Simulation summary

At the r2SCAN level, the Si(111)/NiGe interface shows an interface energy per unit area of 0.43 J m-2. At the r2SCAN level, CoSi2 on Si(110), with segregated S shows an interface energy per unit area of 1.00 J m-2. According to r2SCAN, the Si(001)/Be4B interface has an interface energy per unit area of 1.67 J m-2. According to r2SCAN, the CdTe(001)/Sr interface has an interface energy per unit area of -3.43 J m-2. At the r2SCAN level, HfW2 on AlN(000-1) shows an interface energy per unit area of 1.86 J m-2. According to r2SCAN, the Si(111)/NiSi2 interface, with interfacial Pd has an interface energy per unit area of 0.39 J m-2. At the r2SCAN level, ScP on 4H-SiC(0001) shows an interface energy per unit area of 2.00 J m-2. At the r2SCAN level, RhSi on O-terminated diamond(111) shows an interface energy per unit area of -4.04 J m-2. According to r2SCAN, Y5Ge3 on O-terminated diamond(110) has an interface energy per unit area of -4.49 J m-2. At the r2SCAN level, the Si(110)/RhTe interface shows an interface energy per unit area of -0.78 J m-2. According to r2SCAN, the AlN(0001)/Sr interface has an interface energy per unit area of 1.24 J m-2. According to r2SCAN, the Si(001)/Zr3Si2 interface, with interfacial Sr has an interface energy per unit area of 0.77 J m-2.